formula & case & functional & remark & result \\
\hline
N₂H₄ adsorbed on Ru(101̄5) with a precoverage of 5.9 C₂H₅ nm⁻² & in-plane cell area 1.35 nm² & r2SCAN+rVV10//rev-vdW-DF2 & the same calculation in rev-vdW-DF2 missed its lab check on clean surfaces; the layer has a lower arrangement that the search missed; the search may have missed a lower arrangement of the layer & adsorption energy (negative if bound) -1.16 eV; change in adsorption energy from the clean surface (positive if weaker) 1.08 eV \\
CH₃OH adsorbed on Mo(321) with a precoverage of 2.7 CH₂CHCH₂ nm⁻² & in-plane cell area 1.11 nm² & rev-vdW-DF2 & this method missed its lab check on clean surfaces & adsorption energy (negative if bound) -0.74 eV; change in adsorption energy from the clean surface (positive if weaker) 0.30 eV \\
CH₄ adsorbate on GaN(0001) with H atop three out of four surface Ga atoms & not dissociated, surface concentration 0.95E14 cm-2 & rev-vdW-DF2//r2SCAN+rVV10 & not checked against measurements; the slab has an unscreened polarization field & adsorption energy (negative if bound) -0.25 eV \\
I adatom on Rh(111) precovered with 9.9 F atoms per nm² & in-plane cell area 1.01 nm² & RPBE//rev-vdW-DF2 & the same calculation in rev-vdW-DF2 missed its lab check on clean surfaces & adsorption energy (negative if bound) -1.95 eV; change in adsorption energy from the clean surface (positive if weaker) 0.69 eV \\
Al(CH₃)₃/NiAl(110) adsorption system (Al/Ni-terminated, 3.2 PF₃/nm² preadsorbed) & in-plane cell area 0.94 nm² & rev-vdW-DF2 & this method missed its lab check on clean surfaces; it may split as it lands & adsorption energy (negative if bound) -0.48 eV; change in adsorption energy from the clean surface (positive if weaker) 0.43 eV \\
I* on Si-terminated tetragonal MoSi₂(112) pre-covered with 4.0 PF₃ nm⁻² & in-plane cell area 1.24 nm² & r2SCAN+rVV10//rev-vdW-DF2 & the same calculation in rev-vdW-DF2 missed its lab check on clean surfaces; the layer rearranges into a lower form than its reference; an adsorbed state may be short-lived; the layer has a lower arrangement that the search missed; the search may have missed a lower arrangement of the layer & adsorption energy (negative if bound) -2.79 eV \\
SiH3CH3 adsorbed on Ru/Si-terminated CsCl-type RuSi(110) precovered with 2.1 tmm per nm² & 0.97 nm² cell, tmm: trimethylenemethane & r2SCAN+rVV10//rev-vdW-DF2 & the same calculation in rev-vdW-DF2 missed its lab check on clean surfaces; it may split as it lands & adsorption energy (negative if bound) -1.71 eV; change in adsorption energy from the clean surface (positive if weaker) 0.15 eV \\
NH₂ adsorbed on the hydroxylated (11̄02) surface of α-Al₂O₃ carrying 4.1 terminal and 4.1 bridging OH per nm² & not dissociated, surface concentration 0.82E14 cm-2 & HSE06-D3//r2SCAN+rVV10 & not checked against measurements & adsorption energy (negative if bound) -1.65 eV \\
Hf(NMe2)4 adsorbed on Ge(111), with one Cl on each top Ge atom & coverage 0.80 per nm², intact & r2SCAN+rVV10 & not checked against measurements; the gap nearly closes, so it's sensitive to the cell and method & adsorption energy (negative if bound) -0.62 eV \\
AlH(CH3)2 adsorbed on Al-terminated RuAl(100) precovered with 1.9 tmm per nm² & 1.07 nm² cell, tmm: trimethylenemethane & rev-vdW-DF2 & this method missed its lab check on clean surfaces & adsorption energy (negative if bound) -1.99 eV; change in adsorption energy from the clean surface (positive if weaker) 0.00 eV \\
Ti(OiPr)4 adsorbed on fluorinated monoclinic ZrO2(-111), with 18.0 F per nm² & not dissociated, surface concentration 0.56E14 cm-2 & rev-vdW-DF2//r2SCAN+rVV10 & not checked against measurements; the surface is metastable, as it has a lower form; a bond of the surface opens & adsorption energy (negative if bound) -1.91 eV \\
W(NtBu)2(NMe2)2 adsorbed on a free monolayer of WSe2 & not dissociated, surface concentration 0.66E14 cm-2 & r2SCAN+rVV10 & not checked against measurements & adsorption energy (negative if bound) -0.83 eV \\
H₂O₂ on the chlorinated monoclinic HfO₂(1̄11) slab, terminal Cl at 2.3 nm⁻² and bridging Cl at 6.9 nm⁻² & not dissociated, surface concentration 0.76E14 cm-2 & rev-vdW-DF2//r2SCAN+rVV10 & not checked against measurements & adsorption energy (negative if bound) -0.38 eV \\
HNMe2 adsorbed on fluorinated wurtzite ZnO(0001), with 5.6 bridging F per nm² & not dissociated, surface concentration 0.92E14 cm-2 & RPBE-D3//r2SCAN+rVV10 & not checked against measurements; the slab has an unscreened polarization field; a bond of the surface opens & adsorption energy (negative if bound) -1.71 eV \\
Cu(P(CH3)3)(acac) adsorbed on Al-terminated θ-CuAl2(001) precovered with 16.4 H per nm² & 1.83 nm² cell, acac: acetylacetonate & RPBE//rev-vdW-DF2 & the same calculation in rev-vdW-DF2 missed its lab check on clean surfaces; the surface itself rearranges; a bond is so stretched that an adsorbate may be little more than its pieces; the layer rearranges into a higher form than its reference, and a lower one may exist; an adsorbed state may be short-lived; it may split as it lands; may include a further rebuilding of the surface & adsorption energy (negative if bound) 0.73 eV \\
Ni(acac)2 adsorbed on Ni/Si-terminated NiSi(111) precovered with 3.9 I per nm² & 1.54 nm² cell, acac: acetylacetonate & RPBE//rev-vdW-DF2 & the same calculation in rev-vdW-DF2 missed its lab check on clean surfaces & adsorption energy (negative if bound) 1.66 eV \\
adsorbed W(CO)₆ on fluorinated bixbyite-phase In₂O₃(111) with a bridging F density of 3.4 nm⁻² & not dissociated, surface concentration 0.56E14 cm-2 & HSE06-D3//r2SCAN+rVV10 & not checked against measurements & adsorption energy (negative if bound) -0.81 eV \\
F₂ on alpha-cristobalite SiO₂(101) bearing 4.9 surface F per nm² & not dissociated, surface concentration 0.61E14 cm-2 & RPBE-D3//r2SCAN+rVV10 & not checked against measurements & adsorption energy (negative if bound) -0.07 eV \\
MeOH adsorbed on bare rutile GeO2(110) & not dissociated, surface concentration 0.93E14 cm-2 & RPBE-D3//r2SCAN+rVV10 & depends on the slab's thickness & adsorption energy (negative if bound) -1.31 eV \\
Br adatom on Al-terminated Al₃Ta(110) at an Al precoverage of 6.5 nm⁻² & in-plane cell area 1.4 nm² & RPBE//rev-vdW-DF2 & the same calculation in rev-vdW-DF2 missed its lab check on clean surfaces & adsorption energy (negative if bound) -2.80 eV; change in adsorption energy from the clean surface (positive if weaker) 0.24 eV \\
C₂H₄ on Al-terminated ZrAl₃(110) with the ZrAl₃-type (D0₂₃) structure & - & optB88-vdW//rev-vdW-DF2 & the same calculation in rev-vdW-DF2 missed its lab check & adsorption energy (negative if bound) -1.08 eV; formation energy (against CH4(g) and H2(g)) 1.24 eV \\
CH₃/RhAl(110) adsorption system (Al/Rh-terminated, 3.0 CH₂CHCH₂/nm² preadsorbed) & in-plane cell area 1.01 nm² & r2SCAN+rVV10//rev-vdW-DF2 & the same calculation in rev-vdW-DF2 missed its lab check on clean surfaces & adsorption energy (negative if bound) -1.73 eV; change in adsorption energy from the clean surface (positive if weaker) 0.17 eV \\
WCl₅ adsorbed on the silicon-terminated (112) face of tetragonal WSi₂ already covered with 6.4 chlorine atoms per square nanometer & in-plane cell area 1.24 nm² & RPBE//rev-vdW-DF2 & the same calculation in rev-vdW-DF2 missed its lab check on clean surfaces; the surface itself rearranges; the layer has a lower arrangement that the search missed; may include a further rebuilding of the surface & adsorption energy (negative if bound) 0.46 eV \\
HI adsorbed on Ir(111) with a precoverage of 2.9 PF₃ nm⁻² & in-plane cell area 1.03 nm² & optB88-vdW//rev-vdW-DF2 & the same calculation in rev-vdW-DF2 missed its lab check on clean surfaces & adsorption energy (negative if bound) -0.82 eV \\
adsorbed CH₃CH(CH₃)NCHCH₃ on Co/Si-terminated CoSi₂(110) & - & r2SCAN+rVV10//rev-vdW-DF2 & the same calculation in rev-vdW-DF2 missed its lab check & adsorption energy (negative if bound) -1.88 eV; formation energy (against CH4(g), NH3(g) and H2(g)) 3.24 eV \\
adsorbed F atom on the Al-terminated Al₃Ti(110) surface precovered with 10.7 C atoms/nm² & in-plane cell area 1.4 nm² & r2SCAN+rVV10//rev-vdW-DF2 & the same calculation in rev-vdW-DF2 missed its lab check on clean surfaces; the surface itself rearranges; the layer rearranges into a lower form than its reference; the layer has a lower arrangement that the search missed; may include a further rebuilding of the surface & adsorption energy (negative if bound) -6.40 eV \\
SiH3N(CH3)2 adsorbed on Si-terminated PtSi(011) (axes b < a < c) precovered with 3.8 CH3 per nm² & 1.58 nm² cell & RPBE//rev-vdW-DF2 & the same calculation in rev-vdW-DF2 missed its lab check on clean surfaces & adsorption energy (negative if bound) 0.33 eV; change in adsorption energy from the clean surface (positive if weaker) 0.64 eV \\
Al(CH3CH(CH2)CH3)3 adsorbed on Al/Sc-terminated Al3Sc(111) precovered with 2.0 acac per nm² & 2.03 nm² cell, acac: acetylacetonate & r2SCAN+rVV10//rev-vdW-DF2 & the same calculation in rev-vdW-DF2 missed its lab check on clean surfaces & adsorption energy (negative if bound) -0.93 eV \\
CH₃CH₂CH₃(ads) on Ni₂Al₃(101̄1) with Al termination & - & RPBE//rev-vdW-DF2 & the same calculation in rev-vdW-DF2 missed its lab check & adsorption energy (negative if bound) 0.13 eV; formation energy (against CH4(g) and H2(g)) 1.73 eV \\
GaEt3 adsorbed on Si(110), with one H on each top Si atom & coverage 0.80 per nm², intact & rev-vdW-DF2//r2SCAN+rVV10 & not checked against measurements & adsorption energy (negative if bound) -0.57 eV \\
SiH₂I₂ on chlorinated r-TiO₂(110) with terminal and bridging Cl densities of 2.6 and 2.6 nm⁻² & not dissociated, surface concentration 0.87E14 cm-2 & RPBE-D3//r2SCAN+rVV10 & not checked against measurements; depends on the slab's thickness & adsorption energy (negative if bound) -0.68 eV \\